{"compound": "TiVZn6", "space_group": "P4/mmm", "system": "+1.5% uniaxial strain along [110], other dimensions held", "method": "PBE", "mean nearest-neighbor separation [angstrom]": 2.721, "shortest V–neighbor distance in the first coordination shell [angstrom]": 2.715, "longest V bond length in the first coordination shell [angstrom]": 2.781}
{"compound": "NbZrO₄", "space_group": "P2₁2₁2, No. 18", "system": "cell parameters taken from ZrTiO₄", "method": "MS2", "remark": "doubtful: a missing or small moment may come from starting with too little spin, or none", "DOS within ~0.4 eV of EF [states/eV per atom]": 0.494}
{"compound": "3C-SiC", "space_group": "F4̄3m, No. 216", "measured": "band gap 2.3 eV (β, sphalerite, 298 K)", "method": "B3LYP", "computed bandgap energy [eV]": 3.01}
{"compound": "CoFe2O4", "space_group": "Fd-3m", "system": "-2% biaxial strain in the (001) plane", "method": "PET-OMat-S (machine-learned potential)", "volume [Å³/atom]": 11.0}
{"compound": "Bi₂Ag₃SbSe₆", "space_group": "P3̄m1, No. 164", "method": "PBE", "enthalpy of formation [eV per atom]": -0.24}
{"compound": "Au₃Ni₅", "space_group": "I4/mmm, No. 139", "method": "PBEsol", "remark": "doubtful: it includes the strain energy of another functional's geometry", "enthalpy of formation [eV per atom]": 0.15}
{"compound": "Pb₈Se₇Te", "space_group": "C2/m, No. 12", "method": "GFN1-xTB (tight binding)", "volume [Å³/atom]": 26.4}
{"compound": "GaInSe₂", "space_group": "R3m, No. 160", "system": "biaxial ε∥ = -2.4%, (0001) plane", "method": "PBE0@PBE", "computed bandgap energy [eV]": 2.02}
{"compound": "Zn₅CdO₆", "space_group": "P3m1, No. 156", "system": "biaxial ε∥ = -0.5%, (0001) plane", "method": "PBE", "(0001) out-of-plane strain [%]": 0.452}
{"compound": "NbSiC₂", "space_group": "P6₃mc, No. 186", "method": "PET-OMat-S (machine-learned potential)", "bulk modulus B0 [GPa]": 184}
{"compound": "InCo₂Sb", "space_group": "P2₁, No. 4", "method": "r2SCAN", "shortest Co–neighbor distance in the first coordination shell [angstrom]": 2.498, "longest Co bond length in the first coordination shell [angstrom]": 3.281}
{"compound": "Sn₂Ge₂Se₅S₃", "system": "2D form, under an in-plane biaxial strain of -1.2%", "method": "PBEsol", "strain-induced change in total energy [meV/atom]": 3.542, "mean in-plane 2D stress (positive = tensile) [N/m]": -1.217}
{"compound": "Ga₂TeSe", "space_group": "R3̄m, No. 166", "system": "biaxial ε∥ = -2%, (112̄0) plane", "method": "PBEsol", "lattice parameter c [angstrom]": 19.14, "mass per unit volume [g/cm3]": 6.611, "mean nearest-neighbor separation [angstrom]": 2.722, "shortest Te–neighbor distance in the first coordination shell [angstrom]": 2.820, "longest Te bond length in the first coordination shell [angstrom]": 2.865, "(112̄0) out-of-plane strain [%]": 1.963}
{"compound": "ZnCdF₄", "system": "2D form", "method": "PBEsol", "mean in-plane stiffness (2D Young's modulus) [N/m]": 44.25}
{"compound": "Cd5STe4", "space_group": "I4/mmm", "method": "PET-OMAD-S (machine-learned potential)", "volume [Å³/atom]": 25.7}
{"compound": "TiZrBa₂O₆", "space_group": "P4/mmm, No. 123", "system": "[110] axis strained uniaxially by -2%", "method": "PET-MAD-S 1.6 (machine-learned potential)", "volume [Å³/atom]": 13.7}